First-principles data

r2SCAN+U shifted to the HSE06 gap run on CsMnMo2O8 in C2/m finished: onset of direct absorption at 1 per μm = 4.26 eV, computed onset above band gap = 1.10 eV, onset of direct absorption at 10 per μm = 4.49 eV, direct absorption at 589 nm = 0.00 per μm, efficiency of an ideal solar cell 0.5 μm thick by direct absorption = 0.1 %
r2SCAN+rVV10 shifted to the HSE06 gap run on C14H12CdN4OS2 in C2/c finished: onset of direct absorption at 1 per μm = 4.10 eV, computed onset above band gap = 0.02 eV, onset of direct absorption at 10 per μm = 4.48 eV, direct absorption at 589 nm = 0.00 per μm, efficiency of an ideal solar cell 0.5 μm thick by direct absorption = 0.0 %
r2SCAN shifted to the HSE06 gap run on NaPrW2O8 in C2/m (remark: 4f levels left out) finished: onset of direct absorption at 1 per μm = 5.42 eV, computed onset above band gap = 0.21 eV, onset of direct absorption at 10 per μm = 5.57 eV, direct absorption at 589 nm = 0.00 per μm, efficiency of an ideal solar cell 0.5 μm thick by direct absorption = 0.0 %
r2SCAN shifted to the HSE06 gap run on CsGaBP2O8(OH) in P21/c finished: onset of direct absorption at 1 per μm = 7.63 eV, computed onset above band gap = 0.74 eV, onset of direct absorption at 10 per μm = 8.49 eV, direct absorption at 589 nm = 0.00 per μm, efficiency of an ideal solar cell 0.5 μm thick by direct absorption = 0.0 %
r2SCAN shifted to the HSE06 gap run on Ba3TaN3Cl2 in P63cm finished: onset of direct absorption at 1 per μm = 3.34 eV, computed onset above band gap = 0.38 eV, onset of direct absorption at 10 per μm = 3.84 eV, direct absorption at 589 nm = 0.00 per μm, efficiency of an ideal solar cell 0.5 μm thick by direct absorption = 2.1 %
r2SCAN+U+rVV10 shifted to the HSE06 gap run on NaFeBr4 in P-42c finished: onset of direct absorption at 1 per μm = 3.17 eV, computed onset above band gap = 0.01 eV, onset of direct absorption at 10 per μm = 3.24 eV, direct absorption at 589 nm = 0.00 per μm, efficiency of an ideal solar cell 0.5 μm thick by direct absorption = 3.0 %
r2SCAN shifted to the HSE06 gap run on ZnS in P3m1 finished: onset of direct absorption at 1 per μm = 3.41 eV, computed onset above band gap = 0.02 eV, onset of direct absorption at 10 per μm = 4.56 eV, direct absorption at 589 nm = 0.00 per μm, efficiency of an ideal solar cell 0.5 μm thick by direct absorption = 1.6 %
r2SCAN shifted to the HSE06 gap+SOC run on Cs3Pb2MgBr9 in P-3m1 finished: onset of direct absorption at 1 per μm = 2.91 eV, computed onset above band gap = 0.23 eV, onset of direct absorption at 10 per μm = 3.06 eV, direct absorption at 589 nm = 0.00 per μm, efficiency of an ideal solar cell 0.5 μm thick by direct absorption = 5.2 %
r2SCAN shifted to the HSE06 gap run on PbPu(HF2)2F4 in C2/m finished: onset of direct absorption at 1 per μm = 3.93 eV, computed onset above band gap = 0.66 eV, onset of direct absorption at 10 per μm = 6.00 eV, direct absorption at 589 nm = 0.00 per μm, efficiency of an ideal solar cell 0.5 μm thick by direct absorption = 0.5 %
r2SCAN shifted to the HSE06 gap run on CsNH2SO3 in Pnma finished: onset of direct absorption at 1 per μm = 8.23 eV, computed onset above band gap = 1.18 eV, onset of direct absorption at 10 per μm = 8.71 eV, direct absorption at 589 nm = 0.00 per μm, efficiency of an ideal solar cell 0.5 μm thick by direct absorption = 0.0 %
r2SCAN+rVV10 shifted to the HSE06 gap run on PbIn2Cl4 in Pbam finished: onset of direct absorption at 1 per μm = 2.94 eV, computed onset above band gap = 0.04 eV, onset of direct absorption at 10 per μm = 3.50 eV, direct absorption at 589 nm = 0.00 per μm, efficiency of an ideal solar cell 0.5 μm thick by direct absorption = 5.1 %
r2SCAN+U+rVV10 shifted to the HSE06 gap run on MnICl in P2_1/c finished: onset of direct absorption at 1 per μm = 4.51 eV, computed onset above band gap = 0.80 eV, onset of direct absorption at 10 per μm = 4.83 eV, direct absorption at 589 nm = 0.00 per μm, efficiency of an ideal solar cell 0.5 μm thick by direct absorption = 0.0 %
r2SCAN+U+rVV10 shifted to the HSE06 gap run on PbFe2Cl8 in C2/m finished: onset of direct absorption at 1 per μm = 3.32 eV, computed onset above band gap = 0.02 eV, onset of direct absorption at 10 per μm = 3.41 eV, direct absorption at 589 nm = 0.00 per μm, efficiency of an ideal solar cell 0.5 μm thick by direct absorption = 2.2 %
r2SCAN+rVV10 shifted to the HSE06 gap run on C12H19NO4 in P2_1 finished: onset of direct absorption at 1 per μm = 5.43 eV, computed onset above band gap = 0.00 eV, onset of direct absorption at 10 per μm = 5.45 eV, direct absorption at 589 nm = 0.00 per μm, efficiency of an ideal solar cell 0.5 μm thick by direct absorption = 0.0 %
r2SCAN shifted to the HSE06 gap run on ordered Sr0.5Ca0.5ClF in P4/nmm finished: onset of direct absorption at 1 per μm = 7.72 eV, computed onset above band gap = 0.77 eV, onset of direct absorption at 10 per μm = 8.22 eV, direct absorption at 589 nm = 0.00 per μm, efficiency of an ideal solar cell 0.5 μm thick by direct absorption = 0.0 %
r2SCAN shifted to the HSE06 gap+SOC run on Bi2MgSnO6 in P21/c finished: onset of direct absorption at 1 per μm = 3.64 eV, computed onset above band gap = 0.13 eV, onset of direct absorption at 10 per μm = 3.76 eV, direct absorption at 589 nm = 0.00 per μm, efficiency of an ideal solar cell 0.5 μm thick by direct absorption = 0.7 %
r2SCAN shifted to the HSE06 gap run on Al2O3 in Cmc2_1 finished: onset of direct absorption at 1 per μm = 6.18 eV, computed onset above band gap = 0.12 eV, onset of direct absorption at 10 per μm = 7.80 eV, direct absorption at 589 nm = 0.00 per μm, efficiency of an ideal solar cell 0.5 μm thick by direct absorption = 0.0 %
r2SCAN+U shifted to the HSE06 gap run on MgCoAs2O7 in P2_1/c finished: onset of direct absorption at 1 per μm = 4.54 eV, computed onset above band gap = 0.52 eV, onset of direct absorption at 10 per μm = 5.70 eV, direct absorption at 589 nm = 0.00 per μm, efficiency of an ideal solar cell 0.5 μm thick by direct absorption = 0.0 %
r2SCAN shifted to the HSE06 gap run on monoclinic double perovskite Sr2CaMoO6 finished: onset of direct absorption at 1 per μm = 4.04 eV, computed onset above band gap = 0.25 eV, onset of direct absorption at 10 per μm = 4.21 eV, direct absorption at 589 nm = 0.00 per μm, efficiency of an ideal solar cell 0.5 μm thick by direct absorption = 0.0 %
r2SCAN shifted to the HSE06 gap+SOC run on Rb5TlI6 in C2/m finished: onset of direct absorption at 1 per μm = 4.20 eV, computed onset above band gap = 0.02 eV, onset of direct absorption at 10 per μm = 4.21 eV, direct absorption at 589 nm = 0.00 per μm, efficiency of an ideal solar cell 0.5 μm thick by direct absorption = 0.0 %
r2SCAN shifted to the HSE06 gap run on SrTmIO6 in P-31c (remark: 4f levels left out) finished: onset of direct absorption at 1 per μm = 5.12 eV, computed onset above band gap = 0.57 eV, onset of direct absorption at 10 per μm = 5.57 eV, direct absorption at 589 nm = 0.00 per μm, efficiency of an ideal solar cell 0.5 μm thick by direct absorption = 0.0 %
r2SCAN shifted to the HSE06 gap run on Sc2(SeO3)3·3H2O in R3c finished: onset of direct absorption at 1 per μm = 6.32 eV, computed onset above band gap = 0.01 eV, onset of direct absorption at 10 per μm = 6.39 eV, direct absorption at 589 nm = 0.00 per μm, efficiency of an ideal solar cell 0.5 μm thick by direct absorption = 0.0 %
r2SCAN+rVV10 shifted to the HSE06 gap run on C18H24MgN2O10 in P-1 finished: onset of direct absorption at 1 per μm = 4.18 eV, computed onset above band gap = 0.01 eV, onset of direct absorption at 10 per μm = 4.19 eV, direct absorption at 589 nm = 0.00 per μm, efficiency of an ideal solar cell 0.5 μm thick by direct absorption = 0.0 %
r2SCAN+U shifted to the HSE06 gap run on KCeIn2Br6 in R3 finished: onset of direct absorption at 1 per μm = 4.37 eV, computed onset above band gap = 0.44 eV, onset of direct absorption at 10 per μm = 5.67 eV, direct absorption at 589 nm = 0.00 per μm, efficiency of an ideal solar cell 0.5 μm thick by direct absorption = 0.0 %